| Formula | System | Theory | Remark | Mo 3d5/2 BE (vs. EF, one-point calibration to experiment) [eV] | Mo 3d5/2 relative binding energy (substrate line set to zero) [eV] |
|---|---|---|---|---|---|
| bare Mo(110) | surface Mo atom (bonded to 10 Mo, and to I of the adsorbate; 0.1 Å above the adsorbate-free surface's top heavy atom; one of 3 alike) beside intact adsorbed EtI, coverage 0.89 per nm² | PBEsol ΔSCF on r2SCAN+rVV10 geometries | its lab check passed, but had no case like this; at best metastable, as a reacted form is lower | 227.71 | -0.18 |